First-principles data

With LAK on r²SCAN geometries, we obtain for a Zn atom (bonded to 4 O; 3.61 Å from the defect) at an O vacancy holding one H (charge -1; as H on metal; the missing O was bonded to 2 Ga and 1 Zn; nearest metals Ga at 2.0 Å, Ga at 2.2 Å, In at 2.6 Å, Zn at 2.6 Å and Ga at 3.3 Å) in amorphous InGaZnO<sub>4</sub> with a low mass density of 5.24 g cm⁻³ (remark: such values missed their lab check; a learned potential made the glass; it may ionize in a larger cell; metals trap two of the electrons, and in HSE06 such forms are almost never as stable as charge +1) a ⁶⁷Zn C_Q of 23.3 MHz.